At the CCSD(T)//ωB97X-D3(BJ) level, the gas-phase ion-pair formation e⁻ + HfCl2(NEtMe) → HfCl2⁻ + NEtMe⁺ (rearranged) + e⁻ (remark: not checked against measurements) shows a thermochemical threshold Eth(0 K) of 7.96 eV. According to PBE0-D3(BJ)//ωB97X-D3(BJ), the gas-phase dissociative ionization e⁻ + W(CO)4(PMe3) → W(CO)3(PMe3)⁺ + CO + 2 e⁻ (remark: not checked against measurements) has a thermochemical threshold Eth(0 K) of 9.21 eV. At the PBE0-D3(BJ)//ωB97X-D3(BJ) level, the gas-phase dissociative electron attachment e⁻ + ScCp2(SH) → ScCp(SH)⁻ + Cp (remark: not checked against measurements; a ground state's spin is unsure) shows a thermochemical threshold Eth(0 K) of 3.69 eV. At the CCSD(T)//ωB97X-D3(BJ) level, the gas-phase dissociative electron attachment e⁻ + InF3(NCMe) → InF2(NCMe)⁻ (as loosely held pieces) + F (NCMe: acetonitrile) (remark: not checked against measurements) shows a thermochemical threshold Eth(0 K) of 1.67 eV. At the B2GP-PLYP-D3(BJ)//ωB97X-D3(BJ) level, the gas-phase dissociative electron attachment e⁻ + Hf(OMe)4(SMe2) → Hf(OMe)3(SMe2)⁻ (as loosely held pieces) + OCH3 (remark: not checked against measurements) shows a thermochemical threshold Eth(0 K) of 4.99 eV. At the CCSD(T)//ωB97X-D3(BJ) level, the gas-phase ion-pair formation e⁻ + SiF3(StBu) → SiF3⁻ + StBu⁺ (rearranged) + e⁻ (remark: not checked against measurements) shows a thermochemical threshold Eth(0 K) of 8.16 eV. At the CCSD(T)//ωB97X-D3(BJ) level, the gas-phase dissociative electron attachment e⁻ + Ge(OEt)2 → Ge(OEt) + OEt⁻ (remark: not checked against measurements) shows a thermochemical threshold Eth(0 K) of 2.39 eV. At the B2GP-PLYP-D3(BJ)//ωB97X-D3(BJ) level, the gas-phase dissociative ionization e⁻ + NbCl4(OtBu) → NbCl3(OtBu) + Cl⁺ + 2 e⁻ (remark: not checked against measurements) shows a thermochemical threshold Eth(0 K) of 16.22 eV. According to PBE0-D3(BJ)//ωB97X-D3(BJ), the gas-phase ion-pair formation e⁻ + LaH(tBu)2 → LaH(tBu)⁺ (rearranged) + tBu⁻ + e⁻ (remark: not checked against measurements) has a thermochemical threshold Eth(0 K) of 7.36 eV. At the r²SCAN-D4//ωB97X-D3(BJ) level, the gas-phase dissociative electron attachment e⁻ + SbH(iPr)2 → SbH(iPr)⁻ + iPr (remark: not checked against measurements) shows a thermochemical threshold Eth(0 K) of 0.79 eV. According to B2GP-PLYP-D3(BJ)//ωB97X-D3(BJ), the MoCl5⁻ + NiPr2 channel of dissociative attachment to MoCl5(NiPr2) in the gas phase (remark: not checked against measurements) has a thermochemical threshold Eth(0 K) of -2.80 eV. At the PBE0-D3(BJ)//ωB97X-D3(BJ) level, the gas-phase ion-pair formation e⁻ + SeMePh → SePh⁻ + CH3⁺ + e⁻ (remark: not checked against measurements) shows a thermochemical threshold Eth(0 K) of 10.30 eV. At the ωB97M-V//ωB97X-D3(BJ) level, the gas-phase dissociative ionization e⁻ + Pt(OH)(acac) → Pt(acac)⁺ + OH + 2 e⁻ (acac: acetylacetonato) (remark: not checked against measurements) shows a thermochemical threshold Eth(0 K) of 10.60 eV. According to CCSD(T)//ωB97X-D3(BJ), the gas-phase dissociative electron attachment e⁻ + SnMe3Et → SnMe2Et⁻ + CH3 (remark: not checked against measurements) has a thermochemical threshold Eth(0 K) of 1.35 eV. At the PBE0-D3(BJ)//ωB97X-D3(BJ) level, the gas-phase ion-pair formation e⁻ + ZrH(iPr)3 → Zr(iPr)3⁺ (rearranged) + H⁻ + e⁻ (remark: not checked against measurements) shows a thermochemical threshold Eth(0 K) of 7.27 eV. According to ωB97M-V//ωB97X-D3(BJ), the gas-phase ion-pair formation e⁻ + Se(NH2)(NHtBu) → Se(NHtBu)⁺ + NH2⁻ + e⁻ (remark: not checked against measurements) has a thermochemical threshold Eth(0 K) of 9.32 eV.